wurtzite ZnO doped with 50% Cd on the cation sites, zero stress, one Zn₂₄Cd₂₄O₄₈ SQS supercell, best unconstrained minimum-energy path found for switching 48 f.u. by HSE06 on r2SCAN+rVV10 geometries (remark: not checked against measurements) => energy barrier for polarization reversal 46.7 meV per formula unit
aqueous conversion of [Ti(H2PO2)(OH)3(H2O)2] (distorted octahedral, singlet, ligand bound by 1 O) to [TiO(H2PO2)(OH)(H2O)2] (trigonal bipyramidal, singlet, ligand bound by 1 O), balanced by liquid water; ligand, in any protonation state: hypophosphite by ωB97M-V/SMD//B3LYP-D4 with no outer waters (remark: not checked against measurements) => ΔG°(25 °C) 9.1 kJ mol⁻¹
a-GaZnO (Ga:Zn = 1:2), Zn atom (bonded to 4 O; 3.92 Å from the defect) at an O vacancy holding one H (charge +1; as H on metal; the missing O was bonded to 2 Ga and 1 Zn; nearest metals Ga at 1.8 Å, Zn at 1.9 Å, Zn at 2.5 Å, Ga at 3.2 Å and Zn at 3.6 Å) by HSE06 on r2SCAN geometries (remark: such values missed their lab check; a learned potential made the glass; includes a lasting rearrangement of the glass) => C_Q (e²qQ/h) of ⁶⁷Zn 27.7 MHz
aqueous oxidation of the Ge-Si bond of Ge(SiH3)(OH)2-SiH3 (a cluster model of SiGe) by peracetic acid with HF, extra explicit H2O: 3, etchant: 1 M and preassociated, oxidation: multistep by r2SCAN-D4/SMD//B3LYP-D4 (remark: this method missed its lab check; the change with temperature is unreliable; ωB97M-V's barriers for Ge and SiGe are far above those from measured etch rates) => decadic logarithm of the Eyring–Polanyi rate per bond in s⁻¹ at 80 °C with the pre-formed etchant complex at 1 mol dm⁻³ 0.3
non-crystalline In–Ga–Zn oxide with [In]:[Ga]:[Zn] = 1:3:2, In atom (bonded to 6 O; 2.78 Å from the defect) at interstitial H (charge -1; as a hydroxyl; nearest metals Zn at 2.4 Å, In at 2.7 Å, In at 2.8 Å, Ga at 2.8 Å and Ga at 3.0 Å) by LAK on r2SCAN geometries (remark: such values missed their lab check, which had only other elements; a learned potential made the glass; it may ionize in a larger cell; metals trap two of the electrons, and in HSE06 such forms are almost never as stable as charge +1) => quadrupole coupling constant C_Q of ¹¹⁵In -129 MHz
hydroxylated α-Al₂O₃(0001) with terminal and bridging OH densities of 5.1 and 5.1 nm⁻², band of the O-H stretch of OH bonded to Al (7 modes per cell), 1.4 nm² surface cell by PBEsol (remark: not checked against measurements; rough, from few k-points) => sum of the two in-plane components of the infrared intensity per cell 170 km/mol
amorphous InGaZnO4 of low density (5.24 g/cm³), Ga atom (neighbours O at 1.82, 1.85 and 1.93 Å; H at 1.55 Å; nearest metal In at 3.00 Å; 1.55 Å from the defect) at an O vacancy holding two H (charge 0; as two H on metals; the missing O was bonded to 2 Ga and 1 Zn; nearest metals Ga at 1.9 Å, Zn at 2.1 Å, Ga at 2.2 Å, In at 3.4 Å and Ga at 3.7 Å) by LAK on r2SCAN geometries (remark: such values missed their lab check; a learned potential made the glass) => C_Q(⁷¹Ga) 26.5 MHz, η (EFG) 0.75
neutral complex [Au(C₂H₄NO₂)(H₂O)] in water, linear, singlet, ligand bound by 1 amine N; ligand, in any protonation state: glycinate by B3LYP-D4/C-PCM with no outer waters => Au–N(amine) distance 2.045 angstrom, distance between gold and the coordinated water oxygen 2.096 angstrom
α-cristobalite SiO₂(101) surface with 4.9 single silanol groups per nm², O atom (in Cl3H2HfO3Sn; bonded to H and Sn; accepting an H bond from O) of the adsorbed product of the step Sn-O-H* + HfCl4 → Sn-O-HfCl3* + HCl (earlier: SnCl4 binds at O-H and loses Cl as HCl, then H2O replaces the grafted group's Cl with OH, releasing HCl (three times)), adsorption density 0.61 nm⁻² by HSE06 ΔSCF on r2SCAN+rVV10 geometries (remark: its lab check passed, but had no case like this; the product may have lower forms) => BE(O 1s) relative to E_vac of the surface prior to adsorption (single-line experimental calibration) 538.69 eV, binding energy offset of the oxygen 1s photoemission peak from the substrate's own peak 0.74 eV
a free-standing (011) film of 8 cation layers cut from monoclinic (P21/c) HfO2, with 1 × (O replaced by 2 F) on each face per 37 Å² cell by r2SCAN+rVV10 (remark: not checked against measurements) => (d_1,2 − d_bulk)/d_bulk for cation planes numbered from the surface (mean over both sides of the slab) -7.3 %, (d_2,3 − d_bulk)/d_bulk for cation planes numbered from the surface (mean over both sides of the slab) 2.7 %, (d_3,4 − d_bulk)/d_bulk for cation planes numbered from the surface (mean over both sides of the slab) -1.2 %, (d_4,5 − d_bulk)/d_bulk for cation planes numbered from the surface (mean over both sides of the slab) 0.8 %
aqueous half-reaction [CrO3Cl]⁻ + 2 H2O + 3 H⁺ + 3 e⁻ ⇌ [CrCl(OH)3(H2O)2]⁻ by ωB97M-V/C-PCM//B3LYP-D4 with no outer waters (remark: the same calculation in ωB97M-V/SMD missed its lab check) => E° vs SHE 1.12 V
non-crystalline In–Ga–Zn oxide with [In]:[Ga]:[Zn] = 3:2:1, O atom (bonded to 2 Ga; 2.93 Å from the defect) at an O vacancy holding one H (charge -1; as H on metal; the missing O was bonded to 2 In, 1 Ga and 1 Zn; nearest metals Ga at 2.1 Å, In at 2.1 Å, Zn at 2.4 Å, In at 2.5 Å and In at 3.6 Å) by r2SCAN (remark: not checked against measurements; a learned potential made the glass; metals trap two of the electrons, and in HSE06 such forms are almost never as stable as charge +1; includes a lasting rearrangement of the glass; without the cell's charged background, about 0.2 eV higher per unit of positive charge; with the core hole its sign may differ) => initial-state O 1s core-level shift (CLS) from the mean O binding energy in the defect-free film -0.25 eV, change in the atom's initial-state O 1s binding energy on introducing the defect -0.24 eV